Computed values

- langasite-type Ba₃Ga₃NbSi₂O₁₄: r²SCAN net moment 0.0 μB per atom
- orthorhombic TeF₄ (space group P2₁2₁2₁): r2SCAN+rVV10 net moment 0.0 μB per atom
- CrIrO4 (space group Cmmm): r²SCAN (remark: the magnetic order is undecided) net moment 0.2 μB per atom
- monoclinic MgVF₅ (space group C2/c): r2SCAN+U net moment 0.0 μB per atom
- SmNiGa4 (space group Cmcm): PBEsol (remark: 4f moments left out) net moment 0.0 μB per atom
- K2TeCl6 (space group P21/c): r2SCAN+rVV10 net moment 0.0 μB per atom
- Bi2TeS2 (space group R3m): r2SCAN+rVV10 net moment 0.0 μB per atom
- TiWP2 (space group P-6m2): r²SCAN net moment 0.0 μB per atom
- tetragonal Ta₅Mn₃ (space group P4/mmm): r²SCAN net moment 0.0 μB per atom
- triclinic Na₈Ti₅O₁₄ (space group P1̄): r2SCAN+U net moment 0.0 μB per atom
- TiFe14Ga (space group Cmmm): r²SCAN net moment 2.1 μB per atom
- orthorhombic SrIr₂Al₃ (space group Cmcm): r²SCAN net moment 0.0 μB per atom